Calculated properties

a Ti vacancy in a stack of monoclinic HfO2(010) between TiN(001) electrodes (4.2 Å inside the electrode from interface 1, at a site bonded to 6 N, 9.4×10¹³ per cm²) was studied in LAK (remark: one site in one model; not checked against measurements), where its formation energy at the electrode's Fermi level (against hcp Ti) equals 2.65 eV.